With hybrid DFT (HSE06), we obtain for the (110) surface of diamond cubic Si (Fd-3m) (7.7 Å film, hydrogen-capped) an IP of 5.17 eV.

With DFT-PBEsol, we obtain for a Se_{Sb} center (4-fold site) in clinocervantite (antimony tetroxide) (substituted fraction x = 1/12) a calculated maximum bandgap in the neighbourhood of the Fermi energy of 2.035 eV and a calculated E_LUMO − E_HOMO of 0.000 eV. Measurements on undoped SbO2 (phase not stated) find an optical gap of 2.95 eV (UV spectroscopy).

With DFT-PBEsol, we obtain for a Ta_{Ti} center in barium zirconium titanium oxide Ba₂ZrTiO₆ (P4mm) (substituted fraction x = 1/4) (remark: doubtful) a net magnetic moment of the simulation cell (spin only) of 0.332 Bohr magnetons and a highest spin moment of any atom of 0.068 Bohr magnetons.

With DFT-PBE, we obtain for YLuAsBi (R3m) a N(E) within ~0.4 eV of E_F of 0.212 states/eV per atom.